| Compound | Space group | Case | Theory | Remark | Result |
|---|---|---|---|---|---|
| rhombohedral Zr2V3Al | R-3m | neutral vanadium-site vacancy, 24-atom cell | HSEsol | - | density of states within about 0.4 eV of the Fermi level 0.942 states/eV per atom |
| tetragonal SrRu2P2 | I4/mmm | - | r2SCAN-L | - | density of states within about 0.4 eV of the Fermi level 0.345 states/eV per atom |
| monoclinic Sn2Ge5C | Pm | neutral tin interstitial, 32-atom cell | DFT-LDA | - | density of states within about 0.4 eV of the Fermi level 0.222 states/eV per atom |
| cubic ordered Ta0.75Nb0.25Co3 | Im-3m | - | r²SCAN | - | density of states within about 0.4 eV of the Fermi level 0.838 states/eV per atom; energy of mixing from TaCo3 and NbCo3 in the Pm-3m structure 0.195 meV/atom |
| hexagonal MgRu6As4 | P-6m2 | neutral magnesium-on-arsenic antisite defect (6-fold site), 33-atom cell | HSE | - | density of states within about 0.4 eV of the Fermi level 0.457 states/eV per atom |
| tetragonal HfTi3C2N2 | P4/mmm | - | vdW-DF3-opt2 | - | density of states within about 0.4 eV of the Fermi level 0.320 states/eV per atom |
| orthorhombic V13Pd3 | Amm2 | - | GGA-PBEsol | - | density of states within about 0.4 eV of the Fermi level 1.019 states/eV per atom |
| monoclinic ordered Fe5Ga0.5Al2.5 | C2 | neutral aluminum-on-iron antisite defect (14-fold site), 32-atom cell | HSEsol | - | density of states within about 0.4 eV of the Fermi level 0.353 states/eV per atom; spin polarisation near the Fermi level -40.90 %; net spin moment of the cell 47.34 μB; largest spin moment on one atom 2.920 μB |
| Ni2CuAl2 | R3m | neutral Cu vacancy, 35-atom cell | r2SCAN+rVV10 | - | density of states within about 0.4 eV of the Fermi level 0.548 states/eV per atom |
| cubic dititanium carbide | - | - | GGA-PBEsol | - | density of states within about 0.4 eV of the Fermi level 0.520 states/eV per atom |
| TiNiCu4Al2 | Pmmm | - | GGA-PBEsol | - | density of states within about 0.4 eV of the Fermi level 0.579 states/eV per atom |
| WRh3 | P63/mmc | - | HSE | - | density of states within about 0.4 eV of the Fermi level 0.540 states/eV per atom |
| rhombohedral Ru2CoAgAl4 | R-3m | neutral aluminum-site vacancy (14-fold site), 32-atom cell | HSE | - | density of states within about 0.4 eV of the Fermi level 0.174 states/eV per atom |
| tetragonal Sc4CS3 | I4/mmm | - | vdW-DF2 | - | density of states within about 0.4 eV of the Fermi level 0.384 states/eV per atom |
| hexagonal TiNbCAs | P63mc | neutral arsenic interstitial, 32-atom cell | rVV10 | - | density of states within about 0.4 eV of the Fermi level 0.359 states/eV per atom |
| tetragonal TiW | I4/mmm | - | GGA-PBEsol | - | density of states within about 0.4 eV of the Fermi level 1.325 states/eV per atom |
| tetragonal NbMoCr2C2 | P4mm | - | OFR2 | - | density of states within about 0.4 eV of the Fermi level 0.650 states/eV per atom |
| beta-Ti3Au | - | rhodium-on-gold substitution, 1 in 8 | r²SCAN | - | density of states within about 0.4 eV of the Fermi level 1.060 states/eV per atom |
| trigonal TiMo3S2Se6 | P3m1 | chromium-on-molybdenum substitution (site 2 of 3), 1 in 12 | optB88-vdW | - | density of states within about 0.4 eV of the Fermi level 0.166 states/eV per atom |
| trigonal Hf2CoCu3Al2 | P3m1 | neutral cobalt-site vacancy, 32-atom cell | r2SCAN+rVV10 | - | density of states within about 0.4 eV of the Fermi level 0.467 states/eV per atom |
| rhombohedral ZrTiV2N4 | R3m | nickel-on-vanadium substitution (site 1 of 4), 25% Ni | MGGAC | doubtful: the cells may be in different spin or electronic states, so their differences needn't come from the stated change | density of states within about 0.4 eV of the Fermi level 0.526 states/eV per atom; net spin moment of the cell 6.28 μB |
| tetragonal La2MnIr3Si4 | P-4m2 | neutral iridium-site vacancy (4-fold site), 30-atom cell | r²SCAN | - | density of states within about 0.4 eV of the Fermi level 0.551 states/eV per atom; spin polarisation near the Fermi level -3.11 %; net spin moment of the cell 10.77 μB; largest spin moment on one atom 3.738 μB |
| hexagonal MgCu3Zn2 | P63/mmc | - | WC | - | density of states within about 0.4 eV of the Fermi level 0.241 states/eV per atom |
| orthorhombic Ta4VPd | Amm2 | - | r²SCAN | - | density of states within about 0.4 eV of the Fermi level 0.884 states/eV per atom; energy of mixing from V5Pd and Ta5Pd in the Cmmm structure 9.401 meV/atom |